Relaxed structures from a DFT study of a vacancy of As next to interstitial H in BAs (F-43m)

They can include metastable forms, forms that only their symmetry keeps from distorting, and reference structures, such as a clean host or a free molecule. Many lattices were held, and may come from another functional. Learned potentials proposed many of the starting structures, and made any amorphous part.

A supercell with the defect (31 As, 32 B and 1 H atoms, charge +1, net moment 1 μB), relaxed in r2SCAN:
64
Lattice="0 9.569 0 -9.569 0 0 0 0 9.569" pbc="T T T"
B -7.176 2.392 0
B -4.784 4.785 0
B 0 4.785 -0.001
B -7.177 7.178 0
As -8.376 1.211 1.2
As -3.58 1.221 1.196
As -5.984 3.59 1.195
As -1.18 3.586 1.198
As -8.372 5.977 1.194
As -3.588 5.979 1.198
As -5.982 8.374 1.198
As -1.171 8.38 1.197
B -2.555 9.406 2.241
B -7.173 0.017 2.382
B -9.557 2.405 2.379
B -4.79 2.392 2.393
B -7.176 4.785 2.392
B -2.376 4.788 2.382
B -4.794 7.167 2.387
B -0.001 7.17 2.393
H -0.685 1.71 3.072
As -5.982 1.198 3.587
As -8.375 3.586 3.573
As -3.58 3.588 3.564
As -5.986 5.975 3.581
As -1.195 5.978 3.587
As -8.373 8.381 3.563
As -3.596 8.366 3.608
B -4.794 0.005 4.78
B -7.173 2.403 4.768
B -9.559 4.787 4.768
B -4.79 4.791 4.791
B -7.17 7.17 4.792
B -2.387 7.167 4.78
B -2.555 2.544 4.948
B -9.416 9.406 4.947
As -8.373 1.222 5.972
As -3.595 1.176 5.988
As -5.982 3.587 5.979
As -1.17 3.588 5.974
As -8.375 5.979 5.979
As -3.589 5.979 5.98
As -5.982 8.373 5.981
As -1.214 8.366 5.988
B -2.387 0.004 7.187
B -4.794 2.398 7.186
B 0 2.391 7.184
B -7.177 4.785 7.176
B -2.4 4.79 7.183
B -9.564 7.167 7.186
B -4.785 7.176 7.177
B -7.171 9.562 7.182
As -5.986 1.204 8.378
As -1.194 1.197 8.376
As -8.372 3.59 8.377
As -3.588 3.586 8.375
As -5.981 5.98 8.373
As -1.189 5.975 8.378
As -8.376 8.374 8.375
As -3.588 8.373 8.374
B -9.559 0.016 9.566
B -2.376 2.403 9.566
B -2.4 7.17 9.563
B -4.79 9.562 9.563

A supercell with the defect (31 As, 32 B and 1 H atoms, charge +1, net moment 1 μB), relaxed in HSE06:
64
Lattice="0 9.569 0 -9.569 0 0 0 0 9.569" pbc="T T T"
As -8.373 1.213 1.197
As -3.584 1.223 1.193
As -5.984 3.59 1.194
As -1.179 3.588 1.197
As -8.371 5.976 1.194
As -3.589 5.978 1.199
As -5.983 8.373 1.198
As -1.169 8.376 1.194
B -2.563 9.398 2.234
B -7.172 0.017 2.381
B -9.549 2.412 2.373
B -4.791 2.392 2.393
B -7.174 4.787 2.391
B -2.375 4.788 2.381
B -4.794 7.167 2.387
B 0 7.169 2.393
H -0.681 1.716 3.064
As -5.983 1.197 3.587
As -8.372 3.589 3.571
As -3.584 3.592 3.561
As -5.986 5.975 3.581
As -1.195 5.977 3.588
As -8.37 8.377 3.561
As -3.601 8.36 3.611
B -4.795 0.004 4.78
B -7.172 2.404 4.767
B -9.558 4.788 4.768
B -4.79 4.791 4.791
B -7.171 7.171 4.791
B -2.387 7.166 4.78
B -2.564 2.551 4.957
B -9.409 9.398 4.956
As -8.37 1.224 5.977
As -3.601 1.173 5.994
As -5.982 3.586 5.98
As -1.168 3.59 5.978
As -8.376 5.978 5.98
As -3.59 5.978 5.982
As -5.983 8.372 5.982
As -1.218 8.36 5.993
B -2.387 0.004 7.188
B -4.794 2.398 7.186
B 0 2.392 7.185
B -7.176 4.786 7.175
B -2.399 4.79 7.182
B -9.564 7.167 7.187
B -4.784 7.177 7.177
B -7.171 9.562 7.182
As -5.986 1.203 8.378
As -1.195 1.197 8.377
As -8.371 3.591 8.377
As -3.588 3.586 8.375
As -5.981 5.98 8.374
As -1.189 5.975 8.379
As -8.376 8.373 8.375
As -3.59 8.372 8.376
B -9.558 0.016 9.566
B -7.174 2.393 9.567
B -2.375 2.404 9.565
B -4.783 4.785 9.568
B 0.001 4.786 9.567
B -7.176 7.179 9.568
B -2.399 7.171 9.563
B -4.79 9.563 9.563

A supercell with the defect (31 As, 32 B and 1 H atoms, charge +1, net moment 1 μB), relaxed in PBEsol:
64
Lattice="0 9.569 0 -9.569 0 0 0 0 9.569" pbc="T T T"
B -7.177 2.393 0
B -4.783 4.785 -0.001
B 0.001 4.785 -0.001
B -7.176 7.179 -0.001
As -8.378 1.212 1.201
As -3.58 1.224 1.195
As -5.985 3.59 1.194
As -1.18 3.585 1.2
As -8.371 5.976 1.194
As -3.588 5.98 1.198
As -5.981 8.374 1.198
As -1.168 8.38 1.197
B -2.553 9.408 2.242
B -7.172 0.017 2.381
B -9.561 2.401 2.383
B -4.792 2.393 2.392
B -7.178 4.784 2.391
B -2.375 4.789 2.381
B -4.793 7.168 2.387
B 0.001 7.168 2.392
H -0.698 1.696 3.09
As -5.982 1.197 3.587
As -8.377 3.584 3.573
As -3.58 3.59 3.56
As -5.987 5.974 3.58
As -1.195 5.978 3.588
As -8.371 8.381 3.56
As -3.597 8.364 3.61
B -4.794 0.004 4.78
B -7.172 2.404 4.768
B -9.558 4.788 4.768
B -4.789 4.79 4.79
B -7.171 7.171 4.791
B -2.387 7.166 4.781
B -2.553 2.543 4.946
B -9.417 9.408 4.945
As -8.371 1.225 5.973
As -3.596 1.174 5.989
As -5.981 3.587 5.979
As -1.168 3.588 5.974
As -8.376 5.979 5.979
As -3.589 5.978 5.98
As -5.983 8.373 5.981
As -1.216 8.365 5.989
B -2.387 0.004 7.187
B -4.793 2.397 7.185
B 0.001 2.392 7.185
B -7.176 4.785 7.175
B -2.399 4.789 7.181
B -9.564 7.168 7.185
B -4.784 7.177 7.177
B -7.172 9.562 7.181
As -5.987 1.205 8.378
As -1.195 1.197 8.376
As -8.371 3.591 8.378
As -3.588 3.586 8.374
As -5.981 5.98 8.373
As -1.188 5.975 8.379
As -8.376 8.374 8.374
As -3.589 8.373 8.375
B -9.558 0.016 9.565
B -2.375 2.404 9.564
B -2.399 7.172 9.564
B -4.789 9.563 9.563

A supercell with the defect (31 As, 32 B and 1 H atoms, charge +1, net moment 1 μB), relaxed in RPBE:
64
Lattice="0 9.569 0 -9.569 0 0 0 0 9.569" pbc="T T T"
B -7.178 2.393 0.001
B 0 4.783 0.001
As -8.38 1.211 1.203
As -3.578 1.224 1.197
As -5.984 3.59 1.194
As -1.18 3.582 1.202
As -8.371 5.976 1.193
As -3.587 5.98 1.198
As -5.981 8.375 1.198
As -1.168 8.382 1.198
B -2.542 9.418 2.253
B -7.172 0.017 2.381
B -4.791 2.392 2.392
B -0.001 2.391 2.393
B -7.178 4.783 2.391
B -2.376 4.789 2.381
B -4.792 7.17 2.387
B 0.001 7.169 2.392
H -0.699 1.694 3.092
As -5.982 1.197 3.587
As -8.379 3.582 3.573
As -3.578 3.588 3.561
As -5.986 5.975 3.58
As -1.194 5.979 3.587
As -8.374 8.383 3.56
As -3.594 8.367 3.61
B -4.794 0.004 4.78
B -7.173 2.403 4.768
B -9.558 4.788 4.769
B -4.788 4.789 4.789
B -7.173 7.173 4.79
B -2.388 7.167 4.781
B -2.543 2.532 4.936
B -9.429 9.418 4.935
As -8.374 1.225 5.971
As -3.594 1.173 5.987
As -5.981 3.587 5.978
As -1.167 3.587 5.972
As -8.375 5.98 5.979
As -3.589 5.978 5.98
As -5.983 8.373 5.98
As -1.217 8.367 5.987
B -2.388 0.004 7.187
B -4.792 2.397 7.183
B 0.001 2.392 7.185
B -7.176 4.785 7.175
B -2.399 4.788 7.18
B -9.564 7.169 7.184
B -4.785 7.177 7.177
B -7.173 9.563 7.18
As -5.986 1.205 8.378
As -1.194 1.197 8.375
As -8.371 3.591 8.377
As -3.587 3.586 8.373
As -5.981 5.981 8.373
As -1.189 5.975 8.378
As -8.376 8.375 8.374
As -3.588 8.373 8.376
B -9.558 0.016 9.566
B -2.376 2.404 9.565
B -4.783 4.785 9.568
B -7.176 7.179 9.568
B -2.399 7.173 9.565
B -4.788 9.564 9.565
